Crystal  Symmetry  Case  Theory  Bader charge of one In atom 4.5 Å from the defect center [e]  Bader charge of one In atom 4.6 Å from the defect center [e]
bixbyite In2O3  Ia-3  Si on In's site next to interstitial H, charge +2, on the In site with 6 O at 2.13 to 2.23 Å  r2SCAN meta-GGA  1.93  1.91